First-principles data

Crystal & System & Theory & Ga–O(ligand carboxyl) bond distance (mean) [Å] & Mean bond length ⟨Ga–O_w⟩ [Å] & Number of H-bonds donated to outer-shell waters & Count of accepted hydrogen bonds from outer-sphere water \\
\hline
[Ga(C₈H₄O₄)(H₂O)₄]⁺ in aqueous solution & octahedral, singlet, ligand bound by 2 carboxyl O; ligand, in any protonation state: phthalate & B3LYP-D4/C-PCM with 12 explicit outer waters & 1.948 & 2.018 & 8 & 5 \\